Simulation summary

With HSE06 ΔSCF on r²SCAN+rVV10 geometries, we obtain for a C atom (in C8H20HfN2; bonded to 3 H and C; one of 4 alike) of the adsorbed product of the step O-H* + O-Hf(NEt2)3* → (O)2Hf(NEt2)2* + HNEt2 (earlier: Hf(NEt2)4 binds at O-H and loses NEt2 as HNEt2) on hydroxylated monoclinic HfO₂(1̄11) surface (2.3 terminal OH/nm², 2.3 bridging OH/nm²) (surface concentration Γ = 0.76 nm⁻²) (remark: not checked against measurements; the product may have lower forms) a core-level C 1s binding-energy shift (relative to C bonded to 3 H and C in gaseous Hf(NEt2)4) of -0.18 eV. Calculations on a C atom (bonded to 2 N, and to 3 Mo of the surface) of intact adsorbed 1,3-dimethylimidazol-2-ylidene on clean Mo(110) surface (surface concentration Γ = 0.89 nm⁻²) with PBEsol ΔSCF on r²SCAN+rVV10 geometries (remark: not checked against measurements) yield a core-level C 1s binding-energy shift (relative to C bonded to 2 N in gaseous IMe, after adding the adsorbate-free surface's work function) of -0.40 eV. With r²SCAN ΔSCF on r²SCAN+rVV10 geometries, we obtain for a C atom (in C8H25N4Zr; bonded to 3 H and N; one of 8 alike) of reacted Zr(NMe2)4 (turned into C8H25N4Zr (with H from the slab, on Ga and O)) on amorphous InGaZnO₄ with 6.9 OH groups/nm² (surface concentration Γ = 0.86 nm⁻²) (remark: not checked against measurements; one small patch, and a learned potential made the glass; the surface is metastable, as it has a lower form; other products may be lower) a change in C 1s binding energy from that of C bonded to 3 H and N in tetrakis(dimethylamino)zirconium vapour of -0.59 eV, an initial-state component of the C 1s chemical shift with respect to carbon bonded to 3 H and one N in gaseous tetrakis(dimethylamino)zirconium of 0.40 eV and a final-state (screening) part of the C 1s shift (relative to C bonded to 3 H and N in gaseous Zr(NMe2)4) of -0.99 eV. With r²SCAN ΔSCF on r²SCAN+rVV10 geometries, we obtain for a C atom (bonded to 3 H and C) of intact adsorbed Si(nPr)(OMe)3 on dehydrated a-SiO₂ surface carrying free OH groups (1.4 per nm²) alongside strained, exposed Si atoms (surface concentration Γ = 0.69 nm⁻²) (remark: not checked against measurements; one small patch, and a learned potential made the glass; the surface is metastable, as it has a lower form) a core-level C 1s binding-energy shift (relative to C bonded to 3 H and C in gaseous Si(nPr)(OMe)3) of 0.58 eV, an initial-state part of the C 1s shift (relative to C bonded to 3 H and C in gaseous Si(nPr)(OMe)3) of 1.13 eV and a final-state (screening) part of the C 1s shift (relative to C bonded to 3 H and C in gaseous Si(nPr)(OMe)3) of -0.55 eV. Calculations on a C atom (bonded to H and 2 C, and to O of the surface) of intact adsorbed benzaldehyde on Ru(0001) with a quarter monolayer of atomic oxygen adsorbed at hcp hollows in a (2×2) arrangement (surface concentration Γ = 0.99 nm⁻²) with PBEsol ΔSCF on r²SCAN+rVV10 geometries (remark: not checked against measurements; a bond of the surface opens) yield a core-level C 1s binding-energy shift (relative to C bonded to H and 2 C in gaseous benzaldehyde, 1.39 and 1.39 Å from its heavy neighbours, after adding the adsorbate-free surface's work function) of 0.31 eV. Calculations on a C atom (in C6H10; bonded to 3 H and C; one of 2 alike) of reacted 3-hexyne (turned into C6H10Cl (with Cl from the slab, on Si)) on chlorine-passivated Si(100)-2×1 surface with a single Cl on every dimer atom (surface concentration Γ = 0.85 nm⁻²) with PBEsol ΔSCF on r²SCAN+rVV10 geometries (remark: not checked against measurements; other products may be lower) yield a core-level C 1s binding-energy shift (relative to C bonded to 3 H and C in gaseous hexyne) of -0.78 eV. Calculations on a C atom (in C3H7Cl2Si; bonded to 3 H and C) of reacted Si(nPr)Cl3 (split into C3H7Cl2Si (on O and Zr) and Cl (on Zr)) on hydroxylated (1̄11) face of monoclinic-phase ZrO₂ bearing 4.5 bridging OH groups per square nanometer (surface concentration Γ = 0.75 nm⁻²) with r²SCAN ΔSCF on r²SCAN+rVV10 geometries (remark: not checked against measurements; other products may be lower) yield a core-level C 1s binding-energy shift (relative to C bonded to 3 H and C in gaseous Si(nPr)Cl3) of -1.60 eV, an initial-state part of the C 1s shift (relative to C bonded to 3 H and C in gaseous Si(nPr)Cl3) of -0.78 eV and a final-state (screening) part of the C 1s shift (relative to C bonded to 3 H and C in gaseous Si(nPr)Cl3) of -0.82 eV. With PBEsol ΔSCF on HSE06 geometries, we obtain for an added C atom (bonded to 4 Si at 1.80 to 1.93 Å; 5.9 Å into the 4H-SiC from the interface at the C face (000-1) of 4H-SiC) at interstitial C (charge -2; 5.9 Å into the 4H-SiC from the interface at the C face (000-1) of 4H-SiC) in a stack of SiO2 on the polar faces of 4H-SiC (remark: atoms' shifts narrowly missed their lab check; one small model of the interface; includes a wider rearrangement of the stack; atoms move off their sites) a C 1s CLS vs. the mean BE inside defect-free 4H-SiC of -1.38 eV, a ΔE_init(C 1s) relative to the mean binding energy inside defect-free 4H-SiC of -1.32 eV and a C 1s CLS, final-state part (ref. mean line inside defect-free 4H-SiC) of -0.06 eV. With RPBE ΔSCF on r²SCAN+rVV10 geometries, we obtain for a C atom (bonded to 2 C and N, and to Ir of the surface) of intact adsorbed aniline on Ir(111), with a quarter layer of O in fcc hollows (2×2) (coverage 0.98 per nm²) (remark: not checked against measurements; a bond of the surface opens) a core-level C 1s binding-energy shift (relative to C bonded to N and 2 C in gaseous aniline, after adding the adsorbate-free surface's work function) of 0.00 eV. Calculations on a C atom (in CHO2; bonded to H and 2 O) of reacted HCOOH (split into CHO2 (on Al) and H (on O)) on amorphous Al₂O₃ with 7.2 OH groups/nm² (surface concentration Γ = 0.90 nm⁻²) with PBEsol ΔSCF on r²SCAN+rVV10 geometries (remark: not checked against measurements; one small patch, and a learned potential made the glass; the surface is metastable, as it has a lower form; other products may be lower; less sure, as electrons probably drifted into a level that the hole pulls down) yield a C 1s core-level shift relative to C bonded to H and 2 O in gas-phase HCOOH of -1.61 eV. With RPBE ΔSCF on r²SCAN+rVV10 geometries, we obtain for a C atom (in C3H5O; bonded to 2 H and 2 C) of reacted EtCOOH (split into C3H5O (on Ni and Si) and OH (on Si)) on pristine (010) facet of Pnma NiSi (smallest lattice constant b) (surface concentration Γ = 0.89 nm⁻²) (remark: not checked against measurements; the thin slab distorts; the surface is metastable, as it has a lower form; other products may be lower) a core-level C 1s binding-energy shift (relative to C bonded to 2 H and 2 C in gaseous EtCOOH, after adding the adsorbate-free surface's work function) of -2.41 eV. With PBEsol ΔSCF on r²SCAN+rVV10 geometries, we obtain for a C atom (in C4H13NSi2; bonded to 3 H and Si; one of 4 alike) of reacted SiMe3(NHSiMe3) (split into C4H13NSi2 (on Rh) and 2 × CH3 (on Rh)) on bare Rh(111) (coverage 1.01 per nm²) (remark: not checked against measurements; other products may be lower; the hole is probably overscreened in this small cell) a core-level C 1s binding-energy shift (relative to C bonded to 3 H and Si in gaseous SiMe3(NHSiMe3), after adding the adsorbate-free surface's work function) of -0.17 eV. With RPBE ΔSCF on r²SCAN+rVV10 geometries, we obtain for a C atom (in C4F3; bonded to 2 C, and to Si and Ti of the surface) of reacted hexafluorobutadiene (split into C4F3 (on Si and Ti) and 3 × F (on Ti)) on bare (001) surface of C54-TiSi₂ (surface concentration Γ = 0.64 nm⁻²) (remark: not checked against measurements; the thin slab distorts; the surface is metastable, as it has a lower form; other products may be lower) a core-level C 1s binding-energy shift (relative to C bonded to 2 C and F in gaseous C4F6, after adding the adsorbate-free surface's work function) of -6.59 eV. Calculations on a C atom (in C4H12NSi; bonded to 3 H and C; one of 3 alike) of the adsorbed product of the step N-H* + SiH2(NHtBu)2 → N-SiH2(NHtBu)* + tBuNH2 on β-Si₃N₄(0001) surface with 6.0 NH₂ and 6.0 NH groups per nm² (surface concentration Γ = 0.67 nm⁻²) with r²SCAN ΔSCF on r²SCAN+rVV10 geometries (remark: not checked against measurements; the product may have lower forms) yield a core-level C 1s binding-energy shift (relative to C bonded to 3 H and C in gaseous SiH2(NHtBu)2) of -0.86 eV, an initial-state part of the C 1s shift (relative to C bonded to 3 H and C in gaseous SiH2(NHtBu)2) of -0.20 eV and a final-state (screening) part of the C 1s shift (relative to C bonded to 3 H and C in gaseous SiH2(NHtBu)2) of -0.66 eV. Calculations on a C atom (in C3H7O2; bonded to H, 2 O and C) of reacted EtCOOH (turned into C3H7O2 (with H from the slab, on Si)) on H/Si₀.₅Ge₀.₅(100)-(2×1) with two H per dimer, one on each atom (surface concentration Γ = 0.82 nm⁻²) with HSE06 ΔSCF on r²SCAN+rVV10 geometries (remark: not checked against measurements; one random arrangement of the alloy; other products may be lower) yield a core-level C 1s binding-energy shift (relative to C bonded to 2 O and C in gaseous EtCOOH) of -2.69 eV. With RPBE ΔSCF on r²SCAN+rVV10 geometries, we obtain for a C atom (bonded to 2 H, C and S) of intact adsorbed EtSH on clean (110) surface of NiAl (surface concentration Γ = 1.08 nm⁻²) (remark: not checked against measurements) a core-level C 1s binding-energy shift (relative to C bonded to 2 H, C and S in gaseous EtSH, after adding the adsorbate-free surface's work function) of -1.53 eV.